DFT results

formula & symmetry & functional & result \\
\hline
Fe₂LaGeC & Cmcm & DFT-r2SCAN & stiffness matrix element C44 53.2 GPa; stiffness matrix element C55 87.4 GPa; stiffness matrix element C66 60.0 GPa \\
Rh₂Se₂BrCl & Cm & r2SCAN+rVV10 shifted to the HSE06 gap & long-wavelength refractive index 3.03; optical dielectric constant 9.18; index of refraction at 589 nm 3.77; birefringence in the long-wavelength limit 0.450; double refraction for 589 nm light 0.483; direct absorption edge (α = 1 μm⁻¹) 2.03 eV \\